| Formula | Case | Method | Remark | Defect level (0/-1) above the valence band edge of monolayer WS₂ [eV] |
|---|---|---|---|---|
| interstitially incorporated H close to where an amorphous HfO₂ film meets a single layer of WS₂ | 6.0 Å inside a-HfO₂ from interface 1, coordinated by 1 O (q = +1) or 2 Hf (q = -1) | TASK | one site in one model; a metastable level in HSE06; the same calculation in HSE06 missed its lab check | 0.71 |